AlGaN2 (P3m1), 3 + 3 superlattice by HSE06+BSE → RI at 589 nm (incl. excitons) 2.266
Bi₂CaO₄ (R3̄m) by r2SCAN+rVV10 → harmonic mean of the directional hole effective masses 2.410 mₑ